Within r2SCAN+rVV10, a Cl atom (bonded to Hf of the surface) of reacted SiCl4 (split into Cl3Si (on Hf and O) and Cl (on Hf)) on fluorinated monoclinic HfO2(001), with 7.6 bridging F per nm² (coverage 0.95 per nm²) (remark: one of several forms of this termination; the surface is metastable, as it has a lower form; other products may be lower) is found to have a d(Cl–Hf_surf) of 2.42 Å and a perpendicular height above the outermost heavy atom of the adsorbate-free substrate of 1.2 Å.